Within r²SCAN+rVV10, the neutral platinum vacancy (6-fold site) in Pt$_{7}$Rh$_{2}$La$_{3}$ in C2/m, No. 12 (relative to the pure elements, supercell of 36 atoms) is found to have a ΔE$_{f}$ of 2.23 eV. The (100) surface plane of SnHgTl$_{2}$Te$_{4}$ in I-42m, No. 121 (film 4.2 angstroms in thickness) was studied in HISS+SOC, where its ionization energy equals 5.51 eV. Within vdW-DF, a neutral P vacancy in PNO in I212121 (48-atom cell) is found to have a calculated largest eigenvalue gap in the neighborhood of the Fermi level of 1.429 eV and a calculated energy separation between the highest filled and lowest empty states of 0.248 eV. Within GGA-PBEsol, the neutral tellurium self-interstitial in Pb$_{8}$Se$_{3}$Te$_{5}$ in P-4m2, No. 115 (relative to the pure elements, supercell of 32 atoms) is found to have a ΔE$_{f}$ of 1.77 eV. Within r²SCAN, Ga$_{2}$VZr$_{6}$ in P-62m, No. 189 (remark: doubtful: it relaxed to a cell whose proportions differ from the given one's by over 8%) is found to have an electronic DOS in a window of about ±0.2 eV centered on the Fermi energy of 0.900 states/eV per atom, a Hill-averaged shear modulus G$_{H}$ of 37.60 GPa, an aggregate Young's modulus Y (VRH) of 100.9 GPa, an elastic stiffness c11 of 161.7 GPa, an elastic stiffness c12 of 70.85 GPa and an elastic stiffness c13 of 96.76 GPa. Within AM05, InMg$_{3}$ in P6$_{3}$/mmc, No. 194 is found to have a formation energy from the elements of -0.09 eV atom⁻¹. Within HSE, InAg$_{2}$Ca in Fm-3m, No. 225 is found to have a calculated E$_{gap}$ of 0.00 eV. The (110) surface of Sr3NiAu in C2/m (12.0 Å film) was studied in r²SCAN+rVV10, where its vacuum work function equals 2.67 eV. Within r²SCAN, the neutral zirconium vacancy (next to 5 Te and 8 Zr) in Zr$_{2}$Te in C2/m, No. 12 (36 atoms per supercell) is found to have an electronic DOS in a window of about ±0.4 eV centered on the Fermi energy of 0.735 states/eV per atom. Within B3PW91, Hg$_{2}$MgSe$_{2}$S in P1, No. 1 is found to have a ΔE$_{mix}$ vs. Cm MgHg$_{2}$S$_{3}$ and Cm MgHg$_{2}$Se$_{3}$ of 0.398 meV atom⁻¹. Within HISS, rock-salt scandium monosulfide is found to have an electronic DOS in a window of about ±0.4 eV centered on the Fermi energy of 0.435 states/eV per atom. The (110) surface of MnPt2Al in P4/mmm (8.0 Å film) was studied in PBEsol+SOC (remark: not the ground state), where its surface formation energy equals 1.85 J/m². Within GGA-PBEsol, a neutral O vacancy (4-fold site) in Li2SiO3 in Cmc21 (36-atom cell) is found to have a largest atomic shift in the host crystal of 0.269 angstrom. The (100) surface plane of PtTa in Pmma, No. 51 (film 16.1 angstroms in thickness) was studied in GGA-PBEsol, where its vacuum work function equals 4.94 eV. GaRbSbH in P3m1, No. 156 was studied in r²SCAN+D3(BJ), where its calculated largest eigenvalue gap in the neighborhood of the Fermi level equals 1.024 eV and its calculated energy separation between the highest filled and lowest empty states equals 1.024 eV. The (001) surface plane of BiZr in P2$_{1}$3, No. 198 (film 8.6 angstroms in thickness) was studied in GGA-PBEsol, where its vacuum work function equals 3.93 eV. W$_{5}$GeSi$_{9}$ in I4mm, No. 107 was studied in LAK, where its electronic DOS in a window of about ±0.4 eV centered on the Fermi energy equals 0.098 states/eV per atom. Within DSH, Pd$_{3}$MgO$_{6}$ in Cmmm, No. 65 is found to have a calculated largest eigenvalue gap in the neighborhood of the Fermi level of 1.479 eV and a calculated energy separation between the highest filled and lowest empty states of 1.479 eV. Within HSEsol, the (110) surface plane of L-Mg$_{2}$NF (film 5.9 angstroms in thickness) is found to have a calculated minimum direct energy gap of 1.859 eV. The (001) surface of Al2GeO5 in Cmcm (4.7 Å film) was studied in HSE, where its calculated minimum direct energy gap equals 4.293 eV. SrSbO$_{3}$ in R3, No. 146 was studied in r²SCAN, where its cell volume per atom equals 15.4 Å^3/atom. The (11-20) surface plane of MoWTa$_{2}$C$_{4}$ in P3m1, No. 156 (film 4.4 angstroms in thickness) was studied in HSE, where its calculated E$_{gap}$ equals 0.00 eV. Within r²SCAN, the (11-20) surface plane of Al$_{4}$RhYGe$_{2}$ in R-3m, No. 166 (film 4.1 angstroms in thickness) is found to have a mean NN distance of 2.489 angstrom, a film thickness t from the outermost nuclear positions of 2.508 angstrom and a shortest interatomic contact of 2.365 angstrom. The neutral antimony vacancy in SnMnSb$_{2}$O$_{8}$ in Cmmm, No. 65 (relative to the pure elements, supercell of 24 atoms) was studied in OFR2 (remark: not the ground state; doubtful: it includes the strain energy of another functional's geometry), where its ΔE$_{f}$ equals 4.80 eV.